DFT results

| Compound | Symmetry | Functional | Remark | Mixing energy relative to ScRu₂As₂ and ScIr₂As₂ in the I4/mmm structure [meV/atom] |
|---|---|---|---|---|
| Sc₂IrRu₃As₄ | C222, no. 21 | DFT (r2SCAN) | doubtful: the cell and its end members may not have kept one structure | -15.07 |